DFT results

| Formula | Symmetry | Case | Method | Remark | Result |
|---|---|---|---|---|---|
| In2Ga2Se3Te | Cm | -1% biaxial strain in the (100) plane | HSE06+D3(BJ) | without LO-TO splitting | maximum zone-center phonon frequency (no LO-TO splitting) 296 cm⁻¹ |
| VPt | P21/m | - | GGA-PBEsol | doubtful: it relaxed to a cell whose proportions differ from the given one's by over 8% | DOS within ~0.2 eV of EF 0.960 states/eV per atom; ⟨vF⟩ 3.192 10⁵ m/s |